Computed values

Calculations on the (001) face of Pt-Au compound Pt₅Au in P4/mmm with PET-MAD (on structures that it relaxed, not DFT) yield a barrier to splitting gaseous H2O by a learned potential, which relaxed the structures of 0.48 eV and a barrier to splitting adsorbed H2O by a learned potential, which relaxed the structures of 0.82 eV.
Calculations on the (001) face of V₃CrB₄ (vanadium chromium boride) in Amm2 with PET-MAD (on structures that it relaxed, not DFT) yield a barrier to splitting gaseous H2O by a learned potential, which relaxed the structures of 0.00 eV and a barrier to splitting adsorbed H2O by a learned potential, which relaxed the structures of 0.29 eV.